DFT results

Q: What does PBE give for Pt6SbAs (I4mm)?
A: The theoretical E_gap is 0.00 eV.

Task: estimate the rSCAN result for Al2PAs (#9).
Answer: theoretical E_gap 1.78 eV

Q: What does GW (G0W0 from PBE) give for SnSiO4 (#65) (at the lattice parameters of SnGeO4)?
A: The theoretical E_gap is 2.42 eV.

Task: estimate the GW (G0W0 from PBEsol) result for LiAlH4 (#88).
Answer: theoretical E_gap 5.48 eV

Task: estimate the PBEsol result for Ga6InAlN8 (P-42m).
Answer: theoretical E_gap 1.53 eV

Q: What does HSE06@PBE give for AlPO4 (#82)?
A: The theoretical E_gap is 7.56 eV.
Experimentally, AlPO4 (phase not stated) has an optical gap of 8.1 eV.

Task: estimate the GW (G0W0 from PBE) result for CSnO4 (C2).
Answer: theoretical E_gap 2.66 eV

Task: estimate the LDA result for a two-dimensional crystal of Pt3TeS2Se3 (strained +1% along both in-plane axes).
Answer: theoretical E_gap 1.33 eV